hydroxylated (001) surface of anatase TiO2 with 4.7 terminal OH groups per nm², surface O atom (bonded to Ti, and to Zr of the adsorbate; 0.5 Å below the adsorbate-free surface's top heavy atom) beside the adsorbed product of the step O-H* + ZrCl4 → O-ZrCl3* + HCl, adsorbate coverage of 0.78 per nm² / r²SCAN+rVV10 (remark: the real surface's full reconstruction is left out; the product may have lower forms) / bond length O-Ti: 1.79 Å / bond length O-Zr (to the adsorbate): 1.95 Å